Within r2SCAN, MgRh3Ga2 [No. 164] is found to have a field gradient Vzz (Mg) of -0.12 ×10²¹ V/m², a field gradient's asymmetry (Mg) of 0.00, a quadrupole coupling size (Mg) of 0.580 MHz, a highest NQR line (Mg) of 0.174 MHz, a field gradient Vzz (Ga) of 0.40 ×10²¹ V/m² and a field gradient's asymmetry (Ga) of 0.00.
Within r²SCAN+rVV10, TaNb2VSe8 [No. 160] is found to have a field gradient Vzz (Ta) of -17.6 ×10²¹ V/m², a field gradient's asymmetry (Ta) of 0.00, a quadrupole coupling size (Ta) of 1348 MHz, a highest NQR line (Ta) of 289 MHz, a field gradient Vzz (V) of -6.26 ×10²¹ V/m² and a field gradient's asymmetry (V) of 0.00.
ordered SrMg0.5Zn1.5 [No. 44] was studied in r2SCAN, where its field gradient Vzz (Mg) equals 1.77 ×10²¹ V/m², its field gradient's asymmetry (Mg) equals 0.34, its quadrupole coupling size (Mg) equals 8.49 MHz and its highest NQR line (Mg) equals 2.49 MHz.
Sr2CoMoO6 [C2/m] was studied in r²SCAN+U, where its field gradient Vzz (Sr) equals -2.49 ×10²¹ V/m², its field gradient's asymmetry (Sr) equals 0.61, its quadrupole coupling size (Sr) equals 18.4 MHz, its highest NQR line (Sr) equals 2.97 MHz, its field gradient Vzz (Co) equals 10.4 ×10²¹ V/m² and its field gradient's asymmetry (Co) equals 0.09.
C26H48N2O4 [No. 2] was studied in r²SCAN+rVV10, where its field gradient Vzz (N) equals -9.15 ×10²¹ V/m², its field gradient's asymmetry (N) equals 0.46, its quadrupole coupling size (N) equals 4.52 MHz and its highest NQR line (N) equals 3.91 MHz.
CeB4O6(OH)2Cl [No. 9] was studied in r²SCAN+U, where its field gradient Vzz (Cl) equals 3.81 ×10²¹ V/m², its field gradient's asymmetry (Cl) equals 1, its quadrupole coupling size (Cl) equals 7.53 MHz and its highest NQR line (Cl) equals 4.35 MHz.
Within r2SCAN, Sr2CuAuP2 [No. 187] is found to have a field gradient Vzz (Sr) of -1.87 ×10²¹ V/m², a field gradient's asymmetry (Sr) of 0.00, a quadrupole coupling size (Sr) of 13.8 MHz, a highest NQR line (Sr) of 2.29 MHz, a field gradient Vzz (Cu) of 10.5 ×10²¹ V/m² and a field gradient's asymmetry (Cu) of 0.00.
Ag2TaBr8 [No. 10] was studied in r²SCAN+rVV10, where its field gradient Vzz (Ag) equals 1.92 ×10²¹ V/m², its field gradient's asymmetry (Ag) equals 0.30, its field gradient Vzz (Ta) equals 19.3 ×10²¹ V/m², its field gradient's asymmetry (Ta) equals 0.09, its quadrupole coupling size (Ta) equals 1478 MHz and its highest NQR line (Ta) equals 316 MHz.
NaHg2F8 [No. 12] was studied in r²SCAN+rVV10, where its field gradient Vzz (Na) equals 1.09 ×10²¹ V/m², its field gradient's asymmetry (Na) equals 0.25, its quadrupole coupling size (Na) equals 2.74 MHz and its highest NQR line (Na) equals 1.38 MHz.
Au4ZnAl2 [No. 55] was studied in r2SCAN, where its field gradient Vzz (Zn) equals 5.74 ×10²¹ V/m², its field gradient's asymmetry (Zn) equals 0.03, its quadrupole coupling size (Zn) equals 16.9 MHz, its highest NQR line (Zn) equals 5.08 MHz, its field gradient Vzz (Al) equals -0.66 ×10²¹ V/m² and its field gradient's asymmetry (Al) equals 0.86.
Li2Cd2TeO6 [No. 12] was studied in r2SCAN, where its field gradient Vzz (Li) equals -0.24 ×10²¹ V/m², its field gradient's asymmetry (Li) equals 0.54, its quadrupole coupling size (Li) equals 0.230 MHz, its highest NQR line (Li) equals 0.120 MHz, its field gradient Vzz (Cd) equals 6.41 ×10²¹ V/m² and its field gradient's asymmetry (Cd) equals 0.07.
Within r²SCAN+rVV10, Tl2TiI5Br [No. 107] is found to have a field gradient Vzz (Tl) of 2.26 ×10²¹ V/m², a field gradient's asymmetry (Tl) of 0.32, a field gradient Vzz (Ti) of -2.83 ×10²¹ V/m², a field gradient's asymmetry (Ti) of 0.00, a quadrupole coupling size (Ti) of 16.9 MHz and a highest NQR line (Ti) of 3.62 MHz.
Ba2Au3Ga6 [No. 189] was studied in r2SCAN, where its field gradient Vzz (Ba) equals -3.94 ×10²¹ V/m², its field gradient's asymmetry (Ba) equals 0.00, its quadrupole coupling size (Ba) equals 22.5 MHz and its highest NQR line (Ba) equals 11.2 MHz.
TlBe2PuF8 [P-1] was studied in r²SCAN+U, where its field gradient Vzz (Tl) equals 5.89 ×10²¹ V/m², its field gradient's asymmetry (Tl) equals 0.57, its field gradient Vzz (Be) equals -0.38 ×10²¹ V/m², its field gradient's asymmetry (Be) equals 0.31, its quadrupole coupling size (Be) equals 0.491 MHz and its highest NQR line (Be) equals 0.249 MHz.
SrAgScSe3 [No. 62] was studied in r2SCAN, where its field gradient Vzz (Ag) equals 2.59 ×10²¹ V/m², its field gradient's asymmetry (Ag) equals 0.32, its field gradient Vzz (Sr) equals 2.45 ×10²¹ V/m², its field gradient's asymmetry (Sr) equals 0.30, its quadrupole coupling size (Sr) equals 18.1 MHz and its highest NQR line (Sr) equals 2.99 MHz.
Cu2AuZn5 [No. 69] was studied in r2SCAN, where its field gradient Vzz (Cu) equals 1.18 ×10²¹ V/m², its field gradient's asymmetry (Cu) equals 0.88, its quadrupole coupling size (Cu) equals 6.26 MHz and its highest NQR line (Cu) equals 3.51 MHz.